DFT results

[r²SCAN] AlS (P2/m): volume = 23.7 Å³/atom
[r2SCAN, from the Fermi surface] BiSbTl2 (No. 225): mean plasma frequency = 7.99 eV